In-Ga-Zn oxide (amorphous, 3:2:1 metal atomic ratio), O atom (bonded to 3 In and 1 Ga; 2.66 Å from the defect) at an O vacancy holding one H (charge +1; as H on metal; the missing O was bonded to 3 In and 1 Ga; nearest metals In at 2.1 Å, In at 2.3 Å, In at 2.3 Å, Ga at 2.4 Å and Ga at 3.7 Å) by r2SCAN (remark: such values missed their lab check; a learned potential made the glass) → quadrupole coupling C_Q of ¹⁷O 1.80 MHz, field-gradient asymmetry η 0.86